| compound | space group | case | functional | remark | isotropic ³¹P hyperfine coupling constant [MHz] | dipolar ³¹P hyperfine coupling T (A∥ = A_iso + 2T) [MHz] |
|---|---|---|---|---|---|---|
| α-quartz SiO2 | P3221, No. 154 | C_O-P_Si, charge 0, spin 1/2, about C1 symmetry, nucleus: P with 3 O at 1.57 to 1.58 Å and 1 C at 1.64 Å, part of the defect, 1.64 Å from the atom with the most spin | DD-PBE0 on HSE06 geometries | the isotropic part lacks core polarization | -121 | 14.2 |
| 4H-SiC | P63mc, No. 186 | P_Si-V_C, 4H polytype, charge +2, spin 1/2, on the quasi-cubic site of C and the quasi-cubic site of Si, about C3v symmetry, nucleus: P with 3 C at 1.81 Å, part of the defect and with the most spin | r²SCAN on HSE06 geometries | the isotropic part lacks core polarization | 1090 | 144 |
| β-Si3N4 | P63/m, No. 176 | P_Si-P_Si, charge +1, spin 1/2, about C1 symmetry, nucleus: P with 4 N at 1.68 to 2.08 Å, part of the defect and with the most spin | r²SCAN on HSE06 geometries | this charge is never the stable one; the isotropic part lacks core polarization | 3210 | 147 |
| InP | - | point defect V_P, charge 0, spin 1/2, about D2d symmetry, nucleus: P with 4 In at 2.55 to 2.57 Å, 2.57 Å from the atom with the most spin, mean of 8 alike | HSE06 | this charge is never the stable one; a mean over unlike nuclei or directions; the isotropic part lacks core polarization | 83.0 | 12.5 |
| zinc-blende GaP | F-43m | vacancy of Ga next to a vacancy of P, charge +1, spin 1/2, about Cs symmetry, nucleus: P with 4 Ga at 2.36 to 2.38 Å, 3.86 Å from the atom with the most spin, mean of 2 alike | r²SCAN on HSE06 geometries | the isotropic part lacks core polarization | 40.6 | 17.9 |
| wurtzite GaN | P63mc | P on N's site, charge +1, spin 1/2, about C1 symmetry, nucleus: P with 4 Ga at 2.23 to 2.29 Å, part of the defect and with the most spin | PBEsol on HSE06 geometries | the isotropic part lacks core polarization; in a test radical the isotropic part was over 25% off the all-electron value | 39.3 | 84.5 |
| Si2N2O | Cmc21, No. 36 | point defect P_Si, charge -2, spin 1/2, about C1 symmetry, nucleus: P with 1 O at 1.63 Å and 1 N at 1.76 Å, part of the defect and with the most spin | r²SCAN on HSE06 geometries | this charge is never the stable one; the isotropic part lacks core polarization | 421 | 297 |
| sapphire (Al2O3) | - | point defect P_Al, charge -3, spin 1/2, about C1 symmetry, nucleus: P with 2 O at 1.87 to 1.94 Å, part of the defect and with the most spin | r²SCAN on HSE06 geometries | this charge is never the stable one; the isotropic part lacks core polarization | 153 | 259 |
| wurtzite AlN | P63mc | P on N's site, charge +1, spin 1/2, about C3v symmetry, nucleus: P with 4 Al at 2.22 to 2.42 Å, part of the defect and with the most spin | PBEsol on HSE06 geometries | the isotropic part lacks core polarization; in a test radical the isotropic part was over 25% off the all-electron value | 77.2 | 176 |